Calculated properties

Formula; Space group; Case; Theory; Remark; Result
CuMnP; P-62m; -; DFT-r2SCAN; -; "D(E) averaged from about 0.2 eV below to about 0.2 eV above EF 0.483 states/eV per atom; spin polarization P close to the Fermi level 10.39 %; largest local spin magnetic moment μ_spin 2.891 Bohr magnetons"
Ga4NPAs2; R3m, rhombohedral; -; DFT-r2SCAN; -; D(E) averaged from about 0.2 eV below to about 0.2 eV above EF 0.059 states/eV per atom
MgCa2Li; Fm-3m, cubic; -; DFT-PBEsol; -; "D(E) averaged from about 0.2 eV below to about 0.2 eV above EF 1.101 states/eV per atom; mean Fermi speed 4.395 10⁵ m/s"
BeSiN2; P-6m2, hexagonal; -; DFT-PBE; -; D(E) averaged from about 0.2 eV below to about 0.2 eV above EF 0.105 states/eV per atom
WLa2S6; R-3, rhombohedral; under 4.5 GPa; rSCAN; doubtful; D(E) averaged from about 0.2 eV below to about 0.2 eV above EF 0.159 states/eV per atom
ordered GaP0.25Sb0.75; Pmm2, orthorhombic; in the unit cell of In4PSb3; DFT-PBEsol; doubtful; D(E) averaged from about 0.2 eV below to about 0.2 eV above EF 0.043 states/eV per atom
In3Cu; Immm, orthorhombic; -; r2SCAN+rVV10; -; D(E) averaged from about 0.2 eV below to about 0.2 eV above EF 0.359 states/eV per atom
Au6CSi2; P-62m; at 16 GPa; PBE+D3; -; D(E) averaged from about 0.2 eV below to about 0.2 eV above EF 0.392 states/eV per atom
Al2TiAg; P-6m2, hexagonal; -; DFT (LDA); -; "D(E) averaged from about 0.2 eV below to about 0.2 eV above EF 0.463 states/eV per atom; mean Fermi speed 3.858 10⁵ m/s"
LaIr5; P6/mmm; -; DFT-PBEsol; -; D(E) averaged from about 0.2 eV below to about 0.2 eV above EF 1.259 states/eV per atom
SnFe2SrO6; P4/mmm, tetragonal; -; DFT-PBE; doubtful; D(E) averaged from about 0.2 eV below to about 0.2 eV above EF 0.321 states/eV per atom
SnGeSi; P3m1; -; DFT-r2SCAN; -; D(E) averaged from about 0.2 eV below to about 0.2 eV above EF 0.020 states/eV per atom
ordered CdSe0.25S0.75; P4/mmm, tetragonal; -; DFT (LDA); doubtful; D(E) averaged from about 0.2 eV below to about 0.2 eV above EF 0.125 states/eV per atom
SnC; R-3m; -; rSCAN; -; D(E) averaged from about 0.2 eV below to about 0.2 eV above EF 0.113 states/eV per atom
NiIr3Si4; Pm, monoclinic; -; SCAN; -; D(E) averaged from about 0.2 eV below to about 0.2 eV above EF 0.229 states/eV per atom
W2Ta3C5; Immm, orthorhombic; ε_biax = +1% in the (001) plane, all other strains zero; DFT-PBE; -; "D(E) averaged from about 0.2 eV below to about 0.2 eV above EF 0.412 states/eV per atom; total energy per atom referenced to zero strain 5.431 meV/atom; mean in-plane normal stress in the tension-positive convention 7.705 GPa"
tetragonal WSi2; I4/mmm, tetragonal; +2.4% uniaxial deformation along [110], cell otherwise fixed; DFT-PBEsol; -; "D(E) averaged from about 0.2 eV below to about 0.2 eV above EF 0.086 states/eV per atom; total energy per atom referenced to zero strain 11.20 meV/atom; uniaxial stress σ (positive in tension) 10.87 GPa"
NbSb2; C2/m, monoclinic; biaxial ε∥ = -1.2%, (010) plane; DFT-r2SCAN; doubtful; D(E) averaged from about 0.2 eV below to about 0.2 eV above EF 0.134 states/eV per atom
Mn2Na2AsP; P4mm, tetragonal; -; DFT-PBEsol; not the ground state; "D(E) averaged from about 0.2 eV below to about 0.2 eV above EF 0.572 states/eV per atom; spin polarization P close to the Fermi level -8.75 %; largest local spin magnetic moment μ_spin 1.558 Bohr magnetons"
K2CuGaCl6; Fm-3m; -; DFT (LDA); doubtful; D(E) averaged from about 0.2 eV below to about 0.2 eV above EF 0.087 states/eV per atom
AlZn2Ni3; P4/mmm, tetragonal; -; PW91; -; D(E) averaged from about 0.2 eV below to about 0.2 eV above EF 0.482 states/eV per atom
Sn7C; P-43m; -; DFT-PBE; -; D(E) averaged from about 0.2 eV below to about 0.2 eV above EF 0.373 states/eV per atom
SnNiAg2; Pmmn, orthorhombic; under 20 GPa; TPSS; -; D(E) averaged from about 0.2 eV below to about 0.2 eV above EF 0.349 states/eV per atom
Ta2W3CN4; P-6m2; +2% biaxial strain in the (11-20) plane; DFT-PBEsol; -; "D(E) averaged from about 0.2 eV below to about 0.2 eV above EF 0.401 states/eV per atom; total energy per atom referenced to zero strain 19.79 meV/atom; mean in-plane normal stress in the tension-positive convention 14.90 GPa"